Compound; Symmetry; Theory; Average interband ε₂ between 800 and 2500 nm
tetragonal AlInZrSc; P4mm; r2SCAN; 30
orthorhombic Fe2LaC2; Fddd; r2SCAN; 32
orthorhombic AuPd2Ta; Pmmm; r2SCAN; 28
tetragonal In2Nb; P4/mmm; r2SCAN; 26
Hf4CrZn3; P4/mmm; r2SCAN; 28
tetragonal PtFeMn6; P4/mmm; r2SCAN; 27
orthorhombic CoFeGe4; Cmmm; r2SCAN; 4.7
tetragonal WV; P4/nmm; r2SCAN; 30
hexagonal iridium; P63/mmc; r2SCAN; 58
tetragonal CuY2Sb4; P-4m2; r²SCAN+rVV10; 19
monoclinic PdY6Te5; C2/m; r²SCAN+rVV10; 21
tetragonal AgMnBaAs2; I-4m2; r2SCAN; 11
tetragonal AlPdMg2Ba; P4/mmm; r2SCAN; 16
orthorhombic Hf7B6C3; Cmmm; r2SCAN; 22
monoclinic Ir3Rh2S8; C2/m; r2SCAN; 17
tetragonal Al2CuCr; P4/mmm; r2SCAN; 30